oxygen vacancy close to the interface between amorphous SiO2 and (-201) β-Ga2O3, layer: amorphous SiO2, distance from interface 2: 5.8 Å, bonded atoms: 2 Si; TASK (remark: one site in one model; not converged with the cell's size; the same calculation in HSE06 missed its lab check); transition level above valence band of β-Ga2O3 (+2/0): 1.40 eV